According to PBEsol on rescaled r2SCAN geometries, the Cu-F pair (Cu on Ru's site and F off-centre on a vacant Ru site) in Ru [P63/mmc] (96-site supercell, 3.44 Å apart, on lattice sites 3.79 Å apart, sharing 2 host neighbours, F beside 3 Ru) (remark: the same calculation in r2SCAN missed its lab check on indium's pairs in Cu and Ag; may include binding to the vacancy beside F) has a binding energy (positive if they attract) of 0.004 eV.